{"formula": "thermal ALD of MoSi2 on Si-terminated hexagonal MoSi2(10-11) from MoF5, then Si2H6", "case": "doses: 10 Pa for 2 s then 100 Pa for 10 s, with 5 s purges", "xc": "a mean-field microkinetic model on optB88-vdW//rev-vdW-DF2 (worse than guessing on published processes)", "remark": "this model missed its lab check; some by-products' volatility is assumed; saturation is unsure, as dense layers rebuild the surface; the window has gaps; a dose's limit may be the assumed depth at some temperatures", "ALD window start temperature (temperature scan 50 to 400 °C) [°C]": 75, "upper edge of the ALD window within the scanned range of 50 to 400 °C [°C]": 400}
{"formula": "Ru thermal ALD process CpRu(CO)2Et/N2H4 on Ru(0001)", "case": "doses: 10 Pa for 2 s then 100 Pa for 10 s, with 5 s purges", "xc": "a mean-field microkinetic model on rev-vdW-DF2 (worse than guessing on published processes)", "remark": "this model missed its lab check; the model has no sink for the precursor's carbon, so any that stays limits growth; rests on which adsorbates are assumed to crowd each other; the precursor may go on decomposing, so the real window may end far lower; the film may be impure; near this end, the cycles swing, perhaps falsely, and their mean is taken", "ALD window start temperature (temperature scan 50 to 400 °C) [°C]": 375}
{"formula": "thermal ALD of Mo on Mo(110) from MoF6, then Si2H6", "case": "doses: 10 Pa for 2 s then 100 Pa for 10 s, with 5 s purges", "xc": "a mean-field microkinetic model on r²SCAN+rVV10//rev-vdW-DF2 (worse than guessing on published processes)", "remark": "this model missed its lab check; some by-products' volatility is assumed; near this end, a gap in growth may be false, as a full layer can jam in the model", "ALD window start temperature (temperature scan 50 to 400 °C) [°C]": 125}
{"formula": "thermal ALD of Ir on Ir(111) from IrCl3, then O2, then NH3", "case": "doses: 10 Pa for 2 s then 100 Pa for 10 s then 100 Pa for 10 s, with 5 s purges", "xc": "a mean-field microkinetic model on r²SCAN+rVV10//rev-vdW-DF2 (worse than guessing on published processes)", "remark": "this model missed its lab check", "ALD window start temperature (temperature scan 50 to 400 °C) [°C]": 225, "upper edge of the ALD window within the scanned range of 50 to 400 °C [°C]": 275}
{"formula": "thermal ALD of NbSi2 on Si-terminated NbSi2(10-12) using NbF5 and then SiH4", "case": "doses: 10 Pa for 2 s then 100 Pa for 10 s, with 5 s purges", "xc": "a mean-field microkinetic model on optB88-vdW//rev-vdW-DF2 (worse than guessing on published processes)", "remark": "this model missed its lab check; saturation is unsure, as dense layers rebuild the surface; a dose's limit may be the assumed depth at some temperatures", "ALD window start temperature (temperature scan 50 to 400 °C) [°C]": 100, "upper edge of the ALD window within the scanned range of 50 to 400 °C [°C]": 400}
{"formula": "thermal ALD recipe for Rh on Rh(111) (Rh(Me-amd)(CO)2 pulse, purge, O2 pulse, purge)", "case": "doses: 10 Pa for 2 s then 100 Pa for 10 s, with 5 s purges, Me-amd: N,N'-dimethylacetamidinate", "xc": "a mean-field microkinetic model on RPBE//rev-vdW-DF2 (worse than guessing on published processes)", "remark": "this model missed its lab check; the model has no sink for the precursor's carbon, so any that stays limits growth; the window has gaps", "ALD window start temperature (temperature scan 50 to 400 °C) [°C]": 75}
{"formula": "thermal ALD of CoSi2 on Si-terminated CoSi2(111) from CoCl2, then SiH3Cl", "case": "doses: 10 Pa for 2 s then 100 Pa for 10 s, with 5 s purges", "xc": "a mean-field microkinetic model on rev-vdW-DF2 (worse than guessing on published processes)", "remark": "this model missed its lab check; growth from the precursor alone may be false; some by-products' volatility is assumed; saturation is unsure, as dense layers rebuild the surface; the precursor would condense; the film may be impure; a dose's limit may be the assumed depth at some temperatures; near this end, growth may be false, as a reactant would probably just condense", "ALD window start temperature (temperature scan 50 to 400 °C) [°C]": 225}
{"formula": "thermal ALD, film: WSi2, starting surface: tetragonal WSi2(112), Si-terminated, pulse sequence: WF6, Si2H6", "case": "doses: 10 Pa for 2 s then 100 Pa for 10 s, with 5 s purges", "xc": "a mean-field microkinetic model on rev-vdW-DF2 (worse than guessing on published processes)", "remark": "this model missed its lab check; some by-products' volatility is assumed; saturation is unsure, as dense layers rebuild the surface; a dose's limit may be the assumed depth at some temperatures", "ALD window start temperature (temperature scan 50 to 400 °C) [°C]": 250, "upper edge of the ALD window within the scanned range of 50 to 400 °C [°C]": 400}